DFT results

Formula & Symmetry & Case & lab value & Method & Result \\
\hline
ThTe2I2 & P-1 & - & - & r2SCAN meta-GGA & DOS effective mass of electrons mde 2.50 m_0; electron effective mass in the heaviest direction 4.02 m_0; hole density-of-states effective mass (r2SCAN) 3.86 m_0; hole effective mass in the lightest direction 0.85 m_0; largest principal effective mass of holes 21.7 m_0; r2SCAN hole effective mass averaged in the layer plane 2.58 m_0 \\
Pb(BF4)F & Cm & - & - & r2SCAN meta-GGA & net magnetization 0.0 μB per atom \\
Tl3SbTe3 & P1 & - & - & evGW0 & theoretical energy band gap 0.9 eV \\
tetragonal H2Pd2RhSc & I-4m2, tetragonal & - & - & r2SCAN meta-GGA & E_form -0.6 eV per atom \\
tetragonal FeSe2Tl & I-4m2, tetragonal & - & FeSe2Tl (C2/m): ordered moment = 2.1 μB (for Fe, moment perpendicular to chain) & r2SCAN meta-GGA & maximum magnetic moment on an individual atom 3.43 μ_B; μ_0M_s 0.00 T; energetic preference for ferromagnetism over the lowest-lying alternative ordering -441 meV per magnetic atom \\
K2NaBP2 & Immm & start: r²SCAN & - & GW (G0W0@r2SCAN) & theoretical energy band gap 2.5 eV \\
hexagonal BrLa & P6_3/mmc, hexagonal & - & - & r2SCAN meta-GGA & phonon contribution to the resistivity at T = 300 K along the best-conducting axis 16.91 μΩ cm; resistivity anisotropy ρ_max/ρ_min 20.44; electrical resistivity due to phonon scattering at 77 K, calculated with Ziman's formula and the r2SCAN functional 4.93 μΩ cm; temperature coefficient of the phonon-limited resistivity at 300 K in r2SCAN 0.346 % per K; Drude mean free time of electrons at 300 K from the r2SCAN functional 18.1 fs; plasma energy ħω_p (r2SCAN) 3.30 eV \\
orthorhombic As4GeSiZn2 & P222_1, orthorhombic & - & - & r2SCAN+rVV10 & ρ_calc 5.07 g/cm3; energy above the convex hull of competing phases 1 meV atom⁻¹; E_coh 3.30 eV per atom \\
Cs3Sn2Cl7 & I4/mmm & - & - & r2SCAN+rVV10 & ρ_calc 3.45 g/cm3; energy above the convex hull of competing phases 26 meV atom⁻¹; E_coh 3.34 eV per atom \\
monoclinic ordered SnBr1.75Cl0.25 & Pm, monoclinic & - & - & r2SCAN+rVV10 & theoretical energy band gap 2.9 eV \\
elpasolite BiCs2F6K & - & - & - & HSE06 hybrid DFT & theoretical Eg (direct) 6.51 eV \\
NaScH4 & P4/mmm & - & - & HSE06 hybrid DFT & theoretical energy band gap 0.0 eV \\